{"formula": "hydroxylated α-cristobalite SiO2(101) (single silanols, 4.9 OH/nm²)", "case": "B atom (bonded to 3 Cl, and to O of the surface) of intact adsorbed BCl3, 0.61 nm⁻² coverage", "xc": "HSE06 ΔSCF on r2SCAN+rVV10 geometries", "remark": "not checked against measurements", "core-level B 1s binding-energy shift (relative to B bonded to 3 Cl in gaseous BCl3) [eV]": -1.11}
{"formula": "amorphous Si3N4 film surface with NH2 and NH site densities of 4.3 and 4.3 nm⁻², respectively", "case": "reaction Ru(cymene)(chd) → Ru(cymene)* + chd (Ru(cymene)(chd) = (1,3-cyclohexadiene)(p-cymene)ruthenium), 1.16 nm² supercell", "xc": "HSE06-D3(BJ)//r2SCAN+rVV10", "remark": "r2SCAN+rVV10 missed its lab check on barriers; a lower path may exist; its edge-sharing tetrahedra may be unusually reactive; one patch of a glass that a learned potential made; the slab has a lower form", "activation barrier (from the adsorbed state) [eV]": 3.09, "transition-state energy (relative to the separated reactants) [eV]": 1.93}
{"formula": "defective WZ Ga0.75Sc0.25N ([V_cation] = 2.08% of cation sites, [V_N] = 2.08% of N sites, mutually compensating)", "case": "zero stress, one Ga35Sc12N47 special quasirandom structure (SQS)", "xc": "r2SCAN+rVV10", "remark": "this method missed its lab check", "optical permittivity perpendicular to c": 5.72, "optical permittivity along c": 5.85}
{"formula": "gaseous HOI", "case": "name: hypoiodous acid", "xc": "ωB97M-V without VV10//ωB97X-D3(BJ)", "dipole moment [D]": 1.39}
{"formula": "nickel cluster containing 5 atoms, supported on ruthenium(0001)", "case": "lowest-energy geometry found, no chemical reaction with the support", "xc": "r2SCAN+rVV10", "remark": "this method missed its lab check; the program warned about an electronic state", "binding energy per atom against isolated adatoms (positive if bound) [eV]": 0.37, "energy to detach one atom as an isolated adatom [eV]": 0.71, "energy per atom relative to the bulk metal [eV]": 0.43, "binding energy per atom against free atoms (positive if bound) [eV]": 4.42, "energy to split into adsorbed clusters of 3 and 2 atoms [eV]": 0.87}
{"formula": "LaPd2In", "sg": "P63/mmc", "case": "crystal structure from r2SCAN", "xc": "r2SCAN", "ballistic conductance per area (across the (0001) plane) [×10¹⁵ S/m²]": 0.369, "ballistic conductance per area (across the (10-10) plane) [×10¹⁵ S/m²]": 0.593, "ballistic conductance per area (across the (11-20) plane) [×10¹⁵ S/m²]": 0.583, "ballistic conductance per area (across the (10-11) plane) [×10¹⁵ S/m²]": 0.569}
{"formula": "*BH2Cl → *BHCl + *H over Mo(321)", "xc": "r2SCAN+rVV10//rev-vdW-DF2", "remark": "not checked against measurements", "reaction energy (each species adsorbed separately) [eV]": -0.34}
{"formula": "reaction Al(iPr-amd)Cl2* → Al(iPr-amd)Cl* + Cl* on Al/Co-terminated CoAl(110)", "case": "iPr-amd: N,N'-diisopropylacetamidinate", "xc": "r2SCAN+rVV10//rev-vdW-DF2", "remark": "this method puts whole depositions too far uphill; the program warned about an electronic state; the slab's lower magnetic state isn't used", "reaction energy (each species adsorbed separately) [eV]": -0.68}
{"formula": "adsorbate-free Si0.75Ge0.25(001)-(2×1)", "case": "reaction AsH3(g) → AsH2* + H* (dissociative adsorption) at the two atoms of one dimer (bare Si and bare Si), 2.41 nm² surface cell", "xc": "r2SCAN+rVV10", "remark": "this method missed its lab check on barriers; one random arrangement of the alloy", "activation barrier (from the adsorbed state) [eV]": 0.61, "transition-state energy (relative to the separated reactants) [eV]": -0.38, "reverse barrier [eV]": 2.09}
{"formula": "Ge(100)-(2×1) with two H per dimer, one on each dimer atom", "case": "reaction Ge-H* + GeH4 → Ge-GeH3* + H2, 1.28 nm² supercell", "xc": "ωB97M-V//r2SCAN+rVV10 with a CCSD(T) cluster correction", "remark": "not checked against measurements; other bonds change too", "reaction energy (from the separated reactants to the adsorbed products) [eV]": -0.48, "reaction energy (from the separated reactants to the separated products) [eV]": -0.44, "desorption energy of the gaseous product [eV]": 0.04}
{"formula": "bare Cu(111)", "case": "ordered monolayer of the phosphonic acid C8H19O3P (R-PO(OH)2 → RPO3* + H2, R = octyl), 3.64 molecules per nm², 1 per cell", "xc": "r2SCAN+rVV10 on rev-vdW-DF2 geometries", "remark": "not checked against measurements", "reaction energy per molecule (from the uncoated surface and the gas, negative if favourable) [eV]": -1.19, "work function of the uncoated surface [eV]": 4.95}
{"formula": "borophosphosilicate glass (BPSG) with 3 B and 2 P atoms per 14 Si atoms (Si28B6P4O75 cell)", "case": "reaction Si-O + HF → Si-F + H-O of one molecule with one Si-O bond, for one representative 1.61 Å Si–O bond, attacked Si coordinated by 4 O, leaving O by 2 Si, Si–O–Si angle 150°", "xc": "rev-vdW-DF2 on r2SCAN+rVV10 geometries", "remark": "barely checked against measurements; the glass is a bond-switching model; probably about 0.2 eV too low, to judge by coupled cluster on molecules", "transition-state energy (relative to the free gas and the empty glass) [eV]": 1.04, "activation barrier (from the molecule's lowest state beside the bond) [eV]": 1.42}
{"formula": "gas-phase ion-pair formation e⁻ + GeH3Me → GeH3⁺ + CH3⁻ + e⁻", "xc": "B2GP-PLYP-D3(BJ)//ωB97X-D3(BJ)", "remark": "not checked against measurements", "thermochemical threshold energy at 0 K [eV]": 11.23}
{"formula": "Au2Al", "sg": "Pnma", "case": "r2SCAN structure, axes b < a < c", "xc": "r2SCAN with spin–orbit coupling", "ballistic conductance per area (across the (001) plane) [×10¹⁵ S/m²]": 0.373, "ballistic conductance per area (across the (100) plane) [×10¹⁵ S/m²]": 0.498, "ballistic conductance per area (across the (010) plane) [×10¹⁵ S/m²]": 0.572, "ballistic conductance per area (across the (110) plane) [×10¹⁵ S/m²]": 0.549, "ballistic conductance per area (across the (101) plane) [×10¹⁵ S/m²]": 0.457, "ballistic conductance per area (across the (011) plane) [×10¹⁵ S/m²]": 0.550}
{"formula": "bare monoclinic HfO2(001)", "case": "surface O atom (bonded to 4 Hf; 2.8 Å below the adsorbate-free surface's top heavy atom) beside reacted H2O (split into OH (on Hf) and H (on O)), coverage 0.95 per nm²", "xc": "r2SCAN+rVV10", "remark": "the surface is metastable, as it has a lower form; other products may be lower", "shortest bond length O-Hf [Å]": 2.07, "longest bond length O-Hf [Å]": 2.44}
{"formula": "the gas-phase reaction SiH2F2 → SiHF2 + H", "xc": "a collision-limit estimate on CCSD(T)//PBE0-D3(BJ) with Lindemann falloff", "remark": "not checked against measurements", "log10 of an upper bound on the rate constant in s⁻¹ (300 °C, in 100 Pa of N2)": -22.2}